DFT results

Within HSEsol, Cu8TlAl27As18Se18 in P-4m2, #115 is found to have a theoretical band gap of 1.15 eV.
Sc7In3N2 in I4/mmm, #139 was studied in DFT-r2SCAN, where its shear modulus equals 49 GPa and its Young's modulus equals 126 GPa.
Within DFT-HSE06, MnCd12As23 in P1 is found to have a theoretical band gap of 0.61 eV.
Within r2SCAN+D4, rhombohedral GeSb2Te4 is found to have a volume of 31.2 Å³/atom.
Mg2HfIn3 in P4/mmm, #123 was studied in DFT-r2SCAN, where its volume equals 22.1 Å³/atom.
Mo3CoB3 (010) in Cmcm, #63 (no spin) was studied in DFT-r2SCAN, where its surface energy equals 3.37 J/m2.
BaPd3S4 in Pm-3n, #223 was studied in r2SCAN+rVV10, where its density equals 6.09 g/cm³, its energy above competing phases equals 118 meV/atom, its cohesive energy equals 4.32 eV/atom and its states at Fermi level equals 0.14 per eV per atom.
calcite-type InBO3 was studied in r2SCAN+rVV10, where its electrons' distance to the next band at their edge equals 3.53 eV, its holes' least distance to the next band, among the states near their edge equals 0.20 eV, its hole mass in the lightest direction equals 1.36 mₑ, its hole mass in the heaviest direction equals 3.92 mₑ, its distance from the holes' edge to the other spin's equals 0.00 eV and its holes' distance to the next band at their edge equals 0.56 eV.
Within DFT-r2SCAN, MgGa2GeN4 in I-42m, #121 is found to have an energy of formation of -0.66 eV/atom.
The point defect N_i in Hf4Co2Cd5 in P2/m, #10 was studied in DFT-r2SCAN, where its binding energy of one added N atom equals 1.87 eV, its volume that one added N atom takes up equals 8.0 Å³ and its change of the cell's net moment with one N atom added equals 0.00 μB.
Within DFT-HSE06, Ga7AlO12 in P-1, #2 is found to have a net moment of 0.00 μB/atom.
Within DFT-r2SCAN, V2Fe3Pt3 (111) in Pmmm, #47 is found to have a surface energy of 2.24 J/m2.
Sc5N4 in C2/m, #12 was studied in DFT-r2SCAN, where its bulk modulus equals 170 GPa.
The point defect Be_i in Nb3Ge2 in P4/mbm, #127 was studied in DFT-r2SCAN, where its binding energy of one added Be atom equals -1.29 eV, its volume that one added Be atom takes up equals 7.8 Å³ and its change of the cell's net moment with one Be atom added equals 0.00 μB.
Nb6AuSb (111) in Pm-3, #200 was studied in DFT-r2SCAN, where its work function equals 3.95 eV.
La6Pb3N2 in I4/mmm, #139 was studied in DFT-r2SCAN, where its theoretical band gap equals 0.00 eV.